Task: estimate the binary-encounter-Bethe (BEB) theory on Hartree-Fock orbitals with an ωB97M-V threshold result for gaseous SnMe3(SiH3) (name: trimethyl(silyl)tin) (remark: not checked against measurements).
Answer: total electron-impact ionization cross section at 70 eV 17.3 Å², total electron-impact ionization cross section at 100 eV 16.4 Å², total electron-impact ionization cross section at 200 eV 12.4 Å², total electron-impact ionization cross section at 500 eV 6.99 Å² and total electron-impact ionization cross section at 1000 eV 4.17 Å²

Q: What does GGA-PBEsol give for substitutional P on the Ru site at the Σ5(310)[001] symmetric tilt grain boundary of CsCl-type RuAl (segregant areal density 1.18 nm^-2) (remark: not checked against measurements)?
A: The segregation energy from the same sort of site in bulk RuAl (negative if bound) (most stable site) is -2.33 eV.

Q: What does r²SCAN give for a Ga dangling bond (backed by three N) near the interface of SiO2 on the polar faces of Al0.25Ga0.75N (0.6 Å into the Al0.25Ga0.75N from interface 1, the metal face, (0001), of Al0.25Ga0.75N against SiO2, total charge 0, reaction: Ga• + H2O → Ga-OH + H) (remark: one path at one site in one model; the released atom ends up bonded, not free; may include a change elsewhere in the stack; the reactants have a lower arrangement; the products have a lower arrangement; only H's modes are counted, with one too many at the saddle; not checked against measurements)?
A: The zero-point correction to the forward barrier (with hydrogen) is -0.218 eV, the zero-point correction to the forward barrier (with deuterium) is -0.155 eV, the zero-point correction to the reverse barrier (with hydrogen) is -0.011 eV, the zero-point correction to the reverse barrier (with deuterium) is -0.007 eV, the zero-point correction to the reaction energy (with hydrogen) is -0.208 eV and the zero-point correction to the reaction energy (with deuterium) is -0.147 eV.

Q: What does PBEsol + non-self-consistent spin-orbit coupling on rescaled r2SCAN geometries give for a free-standing 0.47 nm diameter [111] nanowire of Mo (Im-3m) (3 atoms per repeat, 300 K, current along the wire) (remark: not checked against measurements; the relaxation wasn't fully converged; functionals differ widely on its moments)?
A: The ballistic conductance (Fermi level shifted by -0.2 eV) is 6.13 G₀, the ballistic conductance (Fermi level shifted by -0.1 eV) is 6.47 G₀, the ballistic conductance (Fermi level shifted by +0.1 eV) is 6.84 G₀ and the ballistic conductance (Fermi level shifted by +0.2 eV) is 6.39 G₀.

Task: estimate the PBEsol on r2SCAN geometries result for 1/2[110](001) slip in PbS (lead sulfide) (Fm3̄m) (interplanar spacing 2.99 Å at the slip plane) (remark: not checked against measurements).
Answer: unstable stacking fault energy (relaxed only along the normal) 308 mJ/m²

Task: estimate the HSE06+rVV10 on r2SCAN+rVV10 geometries result for single Au atom on free-standing ML h-BN with an B-rich 5-7 tilt grain boundary (B-B bonds, misorientation 21.8°) (at its adsorption site for approach from above, sheet supercell of 96 atoms) (remark: the cell has a second, opposite boundary).
Answer: highest filled level relative to the vacuum (on the atom's side) -5.13 eV and lowest empty level relative to the vacuum (on the atom's side) -3.45 eV

Q: What does PBEsol ΔSCF on r2SCAN+rVV10 geometries give for a C atom (in C5HF6O2; bonded to 3 F and C; one of 2 alike) of reacted hexafluoroacetylacetone (enol) (split into C5HF6O2 (on Hf) and H (on O)) on OH-terminated m-HfO₂(1̄11) (terminal OH: 2.3 nm⁻², bridging OH: 2.3 nm⁻²) (surface coverage 0.76 nm⁻²) (remark: its lab check passed, but had no case like this; other products may be lower)?
A: The core-level C 1s binding energy (from the vacuum level of the adsorbate-free surface, calibrated to one measured line) is 297.30 eV.

Q: What does ωB97X-D3(BJ) give for gaseous MoCl3(NEt2)⁺ (doublet, cation of: trichloro(diethylamido)molybdenum)?
A: The highest Hirshfeld spin population on one Cl atom is 0.09 and the Hirshfeld spin population on the diethylamido ligand is -0.04.

Q: What does r²SCAN give for one H atom captured by the C monovacancy in Mo₂C (dimolybdenum carbide) (Pbcn) (H neighboring 6 Mo, incl. C vacancy formation, μ_H from H₂(g), μ_C from pure C) (remark: not checked against measurements)?
A: The solution energy (without zero-point energy) is 0.57 eV and the solution energy (with zero-point energy) is 0.60 eV.

Task: estimate the r2SCAN ΔSCF on HSE06 geometries result for a Si atom (bonded to 1 F at 1.61 Å and 3 Si at 2.33 to 2.35 Å; bonded to the added F; 1.0 Å into the Si from the interface) at a Si dangling bond (backed by three Si, a model of the Pb1 centre) with added F (charge 0; 0.2 Å into the Si from the interface) in a stack of atomistic model 3 of SiO₂ on the (001) surface of silicon (remark: atoms' shifts narrowly missed their lab check; one small model of the interface; the frozen core made Si's shifts 12% too large in test molecules).
Answer: core-level Si 2p binding-energy shift (relative to the same atom without the defect) 1.08 eV

Q: What does r2SCAN with HSE06 band edges give for silicon in an interstitial position in CuAu-I Ga₀.₅Al₀.₅As (ordered alloy) (remark: a lower state may be missing)?
A: The transition level above valence band (+2/0) is 0.89 eV and the transition level below conduction band (+2/0) is 0.95 eV.

Q: What does HSE06 ΔSCF give for the mean line of the regular Si atoms inside the amorphous Si3N4 in a stack of Si₃N₄/GaN(11̄00) interface (remark: one small model of the interface)?
A: The core-level Si 2p binding energy (from the valence band maximum of GaN, calibrated to one measured line) is 99.56 eV.

Task: estimate the GGA-PBEsol result for the band of the bend of AsH bonded to Al and C (the higher in wavenumber of 2 such; one mode per cell) at the reacting site after the step AsH2C(CH3)3(g) → AsHC(CH3)3* + H* (at two bonded surface atoms (bare Al and bare As)) on clean AlAs(110) (1.4 nm² cell) (remark: not checked against measurements; the product may have lower forms; rough, from few k-points).
Answer: infrared intensity (per cell, summed over both in-plane directions) 33 km/mol

Q: What does r2SCAN-D4//ωB97X-D3(BJ) give for the gas-phase oxidative addition IrH(CO)3 + HCl → IrH2Cl(CO)3 (remark: the same calculation in ωB97M-V missed its lab check on transition metals' reaction enthalpies)?
A: The reaction enthalpy at 298 K is -83.7 kJ/mol.

Task: estimate the r2SCAN + Kubo-Greenwood on PBEsol geometries result for randomly distributed Al vacancies in RhAl (rhodium aluminide) (Pm3̄m) (11.8 defects per 100 lattice sites, i.e. 24% of the Al sublattice, static lattice, directionally averaged) (remark: not checked against measurements).
Answer: residual resistivity 35.6 μΩ cm and residual resistivity per defect concentration 3.0 μΩ cm per % of sites

Q: What does PBE0-D3(BJ)//ωB97X-D3(BJ) give for the dissociation of gaseous TiCl₄(PH₃) into TiCl₄ and PH₃ (remark: not checked against measurements)?
A: The bond dissociation energy at 0 K is 0.24 eV.

Q: What does r²SCAN give for diffusion of the pair of substitutional Cr and a vacancy on Al sites along the (01-12) twin boundary in corundum Al2O3 (defect charge -3) (remark: not checked against measurements; no finite-size charge correction)?
A: The migration barrier (along [2-1-10]) is 1.70 eV, the migration barrier (along [01-1-1]) is 2.34 eV and the migration barrier in the easiest direction minus the bulk's is -1.30 eV.

Q: What does DD-PBE0 on r2SCAN geometries give for amorphous Hf₂Si₂O₅N₂ with one added Ru atom (mean over the most stable site of each cell) (remark: not checked against measurements; a learned potential made the glass)?
A: The transition level above valence band (+4/+3) is 0.90 eV, the transition level above valence band (+3/+2) is 1.62 eV, the transition level above valence band (+2/+1) is 2.60 eV, the transition level above valence band (+1/0) is 2.98 eV and the transition level above valence band (0/-1) is 3.55 eV.

Task: estimate the scalar-relativistic LDA result for a free pair of neutral titanium and technetium atoms (lowest electronic state found, head-on collision, vs. center-of-mass energy) (remark: not checked against measurements).
Answer: distance of closest approach (at 1 eV) 1.415 Å, distance of closest approach (at 3 eV) 1.385 Å, distance of closest approach (at 10 eV) 1.310 Å, distance of closest approach (at 30 eV) 1.182 Å, distance of closest approach (at 100 eV) 0.987 Å and distance of closest approach (at 300 eV) 0.794 Å

Task: estimate the B2GP-PLYP-D3(BJ)//ωB97X-D3(BJ) result for the GaHF + Cl⁺ + 2e⁻ channel in the electron ionization of gas-phase GaHFCl (remark: not checked against measurements).
Answer: thermochemical threshold energy at 0 K 17.21 eV

Q: What does HSE06 ΔSCF on r2SCAN geometries give for a nitrogen atom occupying an oxygen lattice site paired with a fluorine atom occupying an oxygen lattice site in InGaZnO₄ (IGZO) (P2/m) (Ga and Zn ordered in rows, charge 0, on the O site with 2 Ga at 1.88 to 2.15 Å and 2 Zn at 1.97 Å and the O site with 2 Ga at 1.89 to 1.90 Å and 2 Zn at 1.99 to 2.34 Å, atom: F with 1 Ga at 1.92 Å and 2 Zn at 2.06 to 2.22 Å, part of the defect) (remark: such values missed their lab check, which had only other elements)?
A: The core-level F 1s binding-energy shift (relative to F on O's site at charge +1) is -0.31 eV.

Q: What does HSE give for substitutional scandium in diamond cubic silicon (Fd3̄m) (charge 0, spin 1/2, about Cs symmetry, nucleus: Si with 4 Si at 2.35 to 2.36 Å, 7.17 Å from the atom with the most spin, mean of 2 alike) (remark: sensitive to the k-mesh)?
A: The net spin on the atom (in its Voronoi cell) is 0.009 electrons and the net p spin on the atom (in its PAW sphere) is 0.003 electrons.

Task: estimate the HSE result for free-standing 2H-WTe₂ monolayer with P at the Te site (remark: such sites, shapes and spins missed their lab check).
Answer: net spin moment (charge +1) 0.0 μB, distance from the P atom to its nearest neighbour, W (charge +1) 2.38 Å, Bader charge of the P atom (charge +1) -0.55 e, net spin moment (charge 0) 1 μB, distance from the P atom to its nearest neighbour, W (charge 0) 2.38 Å and Bader charge of the P atom (charge 0) -0.65 e

Q: What does PBE0-D3(BJ)/SMD//B3LYP-D4 give for Ge–H bond scission by HF₂⁻(aq) in the GeH(GeH₃)₂-H cluster model of germanium (direct mechanism with no adduct intermediate, 2 additional explicit waters, etchant concentration 1 mol/L) (remark: this method missed its lab check; the change with temperature is unreliable; ωB97M-V's barriers for Ge and SiGe are far above those from measured etch rates)?
A: The log10 of the Eyring rate per bond in s⁻¹ (80 °C, 1 mol/L of etchant) is -7.9.